Simulation summary

tetragonal Ba$_{4}$Hf$_{3}$O$_{10}$ in I4/mmm, strontium-for-barium substitution (9-fold site), substitution level 1/8 by HSE => substitution energy E$_{sub}$ 0.09 eV